Computed values

Sn segregated at the Σ3 (111)[1-10] symmetric tilt grain boundary in fcc Ir, one solute atom per 0.77 nm² by DFT-r2SCAN (remark: this method missed its lab check) -> segregation energy from a substitutional site in bulk Ir (negative if bound) (most stable site) -0.10 eV